First-principles data

When wurtzite ZnO [P63mc] (-2.25% biaxial strain in the (0001) plane) is calculated with PBEsol, the perpendicular strain ε⊥ along the (0001) normal is 2.248 %.